First-principles data

Within r²SCAN, intrinsic part, bands filled at 300 K, HgSb2 (P-3m1) is found to have a spin Hall conductivity in r2SCAN of 737 ħ/e S/cm and a spin Hall conductivity in r2SCAN with the spin along its own flow of 225 ħ/e S/cm.
Pd5Se4 (I4/m) was studied in r²SCAN, intrinsic part, bands filled at 300 K, where its spin Hall conductivity in r2SCAN equals 237 ħ/e S/cm and its spin Hall conductivity in r2SCAN with the spin along its own flow equals 85 ħ/e S/cm.